Computed values

Cs2ZrSCl4 (P4/mmm) by HSE06 -> calculated band gap 3.29 eV